Computed values

| crystal | system | method | remark | thermochemical threshold at 0 K [eV] |
|---|---|---|---|---|
| the gas-phase dissociative electron attachment e⁻ + Ge(OH)(hfac) → Ge(hfac) + OH⁻ | hfac: hexafluoroacetylacetonato | ωB97M-V//ωB97X-D3(BJ) | not checked against measurements | 2.10 |
| Cl-loss channel forming MoF4⁻ in DEA to gaseous MoF4Cl | - | ωB97M-V//ωB97X-D3(BJ) | not checked against measurements | 0.11 |
| the gas-phase dissociative ionization e⁻ + Ru(acac)(CO) → Ru(acac)⁺ + CO + 2 e⁻ | acac: acetylacetonato | r2SCAN-D4//ωB97X-D3(BJ) | not checked against measurements | 9.28 |
| gas-phase dissociative ionization e⁻ + C5Me5 → C10H14 (SMILES C=C1C(C)=C(C)C(C)=C1C) + H⁺ + 2 e⁻ | parent molecule: pentamethylcyclopentadienyl radical | PBE0-D3(BJ)//ωB97X-D3(BJ) | not checked against measurements | 15.90 |
| gas-phase dissociative ionization e⁻ + WO2Et2 → W(O)Et2⁺ (rearranged) + O + 2 e⁻ | - | B2GP-PLYP-D3(BJ)//ωB97X-D3(BJ) | not checked against measurements | 14.22 |
| gas-phase dissociative ionization e⁻ + SiH2(nPr) → SiH(nPr) + H⁺ + 2 e⁻ | - | CCSD(T)//ωB97X-D3(BJ) | not checked against measurements | 16.45 |
| gas-phase dissociative ionization e⁻ + InMe2(SiH3) → InMe(SiH3) + CH3⁺ + 2 e⁻ | - | CCSD(T)//ωB97X-D3(BJ) | not checked against measurements | 12.48 |
| reaction CHCl2I(g) + e⁻ → CCl2I⁺(g) + H⁻(g) + e⁻ | - | PBE0-D3(BJ)//ωB97X-D3(BJ) | not checked against measurements | 10.96 |
| dissociative ionization of gas-phase SiClBrI2 by electron impact to give SiClBrI⁺ + I + 2e⁻ | - | CCSD(T)//ωB97X-D3(BJ) | not checked against measurements | 10.40 |
| dissociative electron ionisation of an isolated TaCl3Br molecule giving neutral TaCl3, Br⁺ and 2 outgoing electrons | - | ωB97M-V//ωB97X-D3(BJ) | not checked against measurements; includes a large, rough spin-orbit shift; a ground state's spin is unsure; spin-contaminated | 15.23 |
| the gas-phase dissociative electron attachment e⁻ + WO(NH2)2 → WO(NH2) + NH2⁻ | - | ωB97M-V//ωB97X-D3(BJ) | not checked against measurements | 3.99 |
| the gas-phase dissociative ionization e⁻ + HfCl2(OH) → HfCl(OH) + Cl⁺ + 2 e⁻ | - | B2GP-PLYP-D3(BJ)//ωB97X-D3(BJ) | not checked against measurements; the spin-orbit correction may lower a closed shell slightly too much | 18.02 |
| gas-phase dissociative ionization e⁻ + Hf(OMe)4(PH3) → Hf(OMe)4⁺ + PH3 + 2 e⁻ | - | B2GP-PLYP-D3(BJ)//ωB97X-D3(BJ) | not checked against measurements | 9.35 |
| dissociative ionization of gas-phase SiHF2Br by electron impact to give SiF2Br⁺ + H + 2e⁻ | - | CCSD(T)//ωB97X-D3(BJ) | not checked against measurements | 12.45 |
| gas-phase dissociative ionization e⁻ + HfCpBr2 → HfCpBr⁺ + Br + 2 e⁻ | - | B2GP-PLYP-D3(BJ)//ωB97X-D3(BJ) | not checked against measurements | 11.10 |
| CO⁺ + Fe(C4H6) + 2e⁻ fragmentation channel of gas-phase Fe(C4H6)(CO) under electron impact | ligand: butadiene | r2SCAN-D4//ωB97X-D3(BJ) | not checked against measurements | 16.03 |
| gas-phase dissociative ionization e⁻ + GeH3(iPr) → GeH2(iPr) + H⁺ + 2 e⁻ | - | CCSD(T)//ωB97X-D3(BJ) | not checked against measurements | 17.22 |
| Cl-loss channel forming GeI⁻ in DEA to gaseous GeClI | - | CCSD(T)//ωB97X-D3(BJ) | not checked against measurements | 2.36 |
| gas-phase dissociative electron attachment e⁻ + PH(NMe2) → PH⁻ + NMe2 | - | CCSD(T)//ωB97X-D3(BJ) | not checked against measurements | 1.94 |
| gas-phase dissociative electron attachment e⁻ + Zn(OMe) → Zn + OCH3⁻ | - | ωB97M-V//ωB97X-D3(BJ) | not checked against measurements | -0.40 |
| gas-phase dissociative ionization e⁻ + SiH3(hfac) → SiH3 + hfac⁺ (rearranged) + 2 e⁻ | hfac: hexafluoroacetylacetonato | ωB97M-V//ωB97X-D3(BJ) | not checked against measurements | 14.16 |
| H⁺ + Bi + 2e⁻ channel in the electron ionization of gas-phase BiH | - | ωB97M-V//ωB97X-D3(BJ) | not checked against measurements | 15.69 |
| the gas-phase dissociative ionization e⁻ + MoCp(CO)2 → MoCp(CO) + CO⁺ + 2 e⁻ | - | B2GP-PLYP-D3(BJ)//ωB97X-D3(BJ) | not checked against measurements; a ground state's spin is unsure; spin-contaminated | 16.23 |
| gas-phase dissociative ionization e⁻ + AsH2(SiMe3) → AsH(SiMe3)⁺ (rearranged) + H + 2 e⁻ | - | ωB97M-V//ωB97X-D3(BJ) | not checked against measurements | 10.45 |